compound  space group  case  method  work function [eV]
Fe5Ni2  I4/mmm  (110) surface  DFT-r2SCAN  4.84
gadolinium nickel silicide Gd₂Ni₃Si  P6₃/mmc  (101̄0) surface plane  DFT-r2SCAN  2.85